DFT results

Formula  Space group  Case  Theory  Remark  Result
FeScBi2O6  R3  +3% biaxial strain in the (11-20) plane, other dimensions held  PET-OMat-S (machine-learned potential)  -  energy relative to the unstrained structure 14.14 meV/atom; average in-plane stress (σ_xx + σ_yy)/2 (tensile > 0) 4.988 GPa
tausonite (TiSrO3)  -  +1.6% uniaxial strain along [111]  rigid-ion Morse (force field)  -  energy relative to the unstrained structure 2.861 meV/atom; axial stress under uniaxial loading (tensile positive) 4.730 GPa
In8AsPSb6  Imm2  +0.75% uniaxial strain along [100]  GGA-PBE  -  energy relative to the unstrained structure 0.304 meV/atom; axial stress under uniaxial loading (tensile positive) 0.365 GPa
MoWS4  -  freestanding sheet, +1% uniaxial strain in its plane, at right angles to a shortest lattice vector  GGA-PBEsol  -  energy relative to the unstrained structure 1.134 meV/atom; uniaxial stress (tension positive) 1.367 N/m
SnBi  I-4m2  +3.6% biaxial strain in the (100) plane  GGA-PBE  doubtful  energy relative to the unstrained structure 5.346 meV/atom
GeSn3S5Se3  Pm  -0.8% biaxial strain in the (001) plane  PET-MAD-S 1.6+D3(BJ) (machine-learned potential)  -  energy relative to the unstrained structure 1.472 meV/atom; average in-plane stress (σ_xx + σ_yy)/2 (tensile > 0) -1.288 GPa
CdZnSn4O10  Amm2  +2% biaxial strain in the (010) plane  MACE-MPA-0 (machine-learned potential)  -  energy relative to the unstrained structure 7.033 meV/atom; average in-plane stress (σ_xx + σ_yy)/2 (tensile > 0) 3.940 GPa
Si8CGe7  C2  +1.5% biaxial strain in the (001) plane, other dimensions held  GGA-PBEsol  -  energy relative to the unstrained structure 5.743 meV/atom; average in-plane stress (σ_xx + σ_yy)/2 (tensile > 0) 3.106 GPa
Ba4AlSn3  Pmm2  +3.6% biaxial strain in the (001) plane, other dimensions held  PET-MAD-S 1.6 (machine-learned potential)  -  energy relative to the unstrained structure 20.67 meV/atom; average in-plane stress (σ_xx + σ_yy)/2 (tensile > 0) 2.187 GPa
SnSSe  -  sheet, -2% biaxial strain in its plane  GGA-PBEsol  -  energy relative to the unstrained structure 9.262 meV/atom; mean in-plane 2D stress (positive = tensile) -1.900 N/m
Pb4SeTe3  R-3m  +3% uniaxial strain along [11-20], other dimensions held  PET-MAD-S 1.6 (machine-learned potential)  -  energy relative to the unstrained structure 6.038 meV/atom; axial stress under uniaxial loading (tensile positive) 1.863 GPa
h-BN  P63/mmc  -1% uniaxial strain along [1-100]  vdW-DF-cx  -  energy relative to the unstrained structure 2.338 meV/atom; axial stress under uniaxial loading (tensile positive) -8.577 GPa
Zn3Mn  P6_3/mmc  -1% uniaxial strain along [1-100]  CHGNet 0.3.0 (machine-learned potential)  -  energy relative to the unstrained structure 0.129 meV/atom; axial stress under uniaxial loading (tensile positive) -0.320 GPa
CoNiAl2  P4/mmm  +3% biaxial strain in the (001) plane  GGA-PBEsol  doubtful  energy relative to the unstrained structure 6.551 meV/atom
gray antimony (Sb)  -  +2% biaxial strain in the (0001) plane  MACE-MPA-0 (machine-learned potential)  -  energy relative to the unstrained structure 4.932 meV/atom; average in-plane stress (σ_xx + σ_yy)/2 (tensile > 0) 1.220 GPa
Ni2H  R-3m  -0.5% uniaxial strain along [0001]  PET-OMat-S (machine-learned potential)  -  energy relative to the unstrained structure 0.148 meV/atom; axial stress under uniaxial loading (tensile positive) -1.157 GPa